GGA-PBEsol gives a neutral Ni vacancy in cubic Ti6NiPd (space group Pm-3) (Ni-rich) a defect formation enthalpy ΔH_f of 3.43 eV.
r2SCAN meta-GGA predicts that BaNi3As2 (space group C2/m) has a bulk modulus B_0 of 74 GPa.